Calculated properties

Formula	Case	Theory	Remark	Activation energy offset from copper self-diffusion by vacancy hopping (migration energy difference minus vacancy binding energy) [eV]
Pd on Cu's site in amorphous Cu50Zr50	mean over sites	DFT (r2SCAN)	this method missed its lab check; a learned potential made the glass; some hops end in hardly any well; sites were chosen for an easy hop of the host's atom	-0.23